[HSE06 ΔSCF on r²SCAN+rVV10 geometries] hydroxylated monoclinic HfO2(-111) slab carrying 2.3 terminal OH groups, 2.3 bridging OH groups and 2.3 H2O molecules per square nanometer of surface, surface O atom (bonded to H and Hf; accepting an H bond from N, donating an H bond to O; level with the adsorbate-free surface's top heavy atom) beside reacted Zr(NMe2)4 (turned into C8H26N4Zr (with H2 from the slab, on O)), adsorbed at an areal density of 0.76/nm² (remark: its lab check passed, but had no case like this; other products may be lower): O 1s binding energy (referenced to the vacuum level of the adsorbate-free surface, calibrated to one measured line) = 535.04 eV, ΔE_B(O 1s) relative to the substrate line = 0.31 eV
[DFT (PBEsol)] a single Na adatom on Mo(100) (remark: the same calculation in r2SCAN+rVV10 missed its lab check on barriers): lowest hopping diffusion barrier = 0.119 eV
[transition-state theory with Eckart tunneling on r²SCAN-D4//ωB97X-D3(BJ)] gas-phase oxidative addition Ir(hfac)(CO)2 + HI → IrH(hfac)I(CO)2, hfac = 1,1,1,5,5,5-hexafluoropentane-2,4-dionate, hfac: hexafluoroacetylacetonate (remark: the same calculation in ωB97M-V missed its lab check on rates; may be far slower at low pressure): common logarithm of the high-pressure limiting rate coefficient in cm³ molecule⁻¹ s⁻¹ at 100 °C = -15.6, common logarithm of the high-pressure limiting rate coefficient in cm³ molecule⁻¹ s⁻¹ at 200 °C = -15.2, common logarithm of the high-pressure limiting rate coefficient in cm³ molecule⁻¹ s⁻¹ at 300 °C = -15.0, common logarithm of the high-pressure limiting rate coefficient in cm³ molecule⁻¹ s⁻¹ at 400 °C = -14.8
[HSE06 on r²SCAN geometries] a-In-Ga-O (cation ratio In:Ga = 1:2), Ga atom (bonded to 4 O and 1 H; to 5 O without the defect; 1.79 Å from the defect) at an O vacancy holding one H (charge -1; as H on metal; the missing O was bonded to 1 In and 3 Ga; nearest metals Ga at 1.4 Å, Ga at 2.0 Å, Ga at 2.3 Å, In at 3.1 Å and Ga at 3.3 Å) (remark: such values missed their lab check; a learned potential made the glass; metals trap two of the electrons, and in HSE06 such forms are almost never as stable as charge +1): ⁷¹Ga quadrupole coupling C_Q (eQV_zz/h) = -13.5 MHz
[r2SCAN meta-GGA] melt-quenched amorphous InGaZnO4 (quench rate 3 K/ps), O atom (bonded to 1 In, 1 Ga and 1 Zn; 3.48 Å from the defect) at an O vacancy with one H 3.6 Å away (charge -1; as H on metal; the missing O was bonded to 2 In and 1 Zn; the metals nearest to the vacant site are Zn at 1.4 Å, Ga at 1.5 Å, In at 2.4 Å, Zn at 2.9 Å and Zn at 3.5 Å) (remark: not checked against measurements; a learned potential made the glass; metals trap two of the electrons, and in HSE06 such forms are almost never as stable as charge +1; without the cell's charged background, about 0.2 eV higher per unit of positive charge; with the core hole its sign may differ): initial-state O 1s core-level binding energy shift relative to the O average in the defect-free film = 0.48 eV, defect-induced initial-state shift in the O 1s binding energy of the same atom = 0.18 eV
[r²SCAN ΔSCF on r²SCAN+rVV10 geometries] hydroxylated w-ZnO(0001) with a bridging OH coverage of 5.6 nm⁻², surface O atom (bonded to H and Zn, and to Sn of the adsorbate; 0.7 Å above the adsorbate-free surface's top heavy atom) beside the adsorbed product of the step O-H* + Sn(OMe)4 → O-Sn(OMe)3* + MeOH, adsorbed at an areal density of 0.92/nm² (remark: its lab check passed, but had no case like this; the slab has an unscreened polarization field; the slab's own field lowers the top's lines by roughly 0.2 eV against the substrate's; the product may have lower forms): O 1s binding energy (referenced to the vacuum level of the adsorbate-free surface, calibrated to one measured line) = 535.27 eV, ΔE_B(O 1s) relative to the substrate line = 1.99 eV, initial-state contribution to the O 1s core-level shift relative to the substrate peak = 0.93 eV
[PBEsol ΔSCF on r²SCAN geometries] α-quartz GeO2, pair made of a F atom occupying an O lattice site and a F atom occupying an O lattice site, charge 0, atom: Ge with 2 O at 1.76 to 1.78 Å, 1 F at 1.78 Å and 1 Ge at 2.46 Å, 1.1 Å from the defect (remark: such values missed their lab check): Ge 2p core-electron binding energy shift (ΔCEBE) relative to the pristine lattice = -0.13 eV
[HSE06 hybrid DFT] θ-Al2O3, pair made of a Mg atom occupying an Al lattice site and an Al vacancy, charge -1, spin 3/2, on the Al site with 4 O at a mean 1.77 Å and the Al site with 6 O at a mean 1.93 Å, about Cs symmetry, nucleus: Al with 6 O at 1.85 to 1.95 Å, part of the defect, 3.6 Å from the atom with the most spin (remark: the ground state is unsure; the isotropic part lacks core polarization): ²⁷Al Fermi contact coupling A_iso = -3.61 MHz, ²⁷Al anisotropic hyperfine constant b (A∥ = a + 2b) = -0.26 MHz